Calculated properties

rev-vdW-DF2//r²SCAN+rVV10 run on HfF₄ (100), ligand transfer F* + SiCl(CH3)3 → Cl* + SiF(CH3)3, which hands Cl to a top Hf atom (originally bonded to 6 F), 1.52 nm² surface cell (remark: r2SCAN+rVV10 missed its lab check on barriers; a more strongly bound state lies off this path) finished: effective barrier including desorption, defined as the largest rise from any state to a later state = 0.95 eV
rev-vdW-DF2 run on inward diffusion of F at the stepped Ir(211) surface, the most weakly bound atom of an adsorbed layer of 9.6 F atoms/nm² (7 per cell), with the others left on the surface, from its most stable site up to 2.15 Å deep to that 2.15 to 4.3 Å deep (remark: not checked against measurements; metastable, as a structure with a displaced host atom lies over 1 eV lower; a lower minimum on the outer side makes the barrier from there higher; the saddle leads to a state with a displaced host atom) finished: overall barrier height excluding zero-point energy = 0.89 eV, zero-point vibrational energy (ZPVE) correction to the barrier height = -0.03 eV, attempt frequency at 300 °C = 8.6e+12 s⁻¹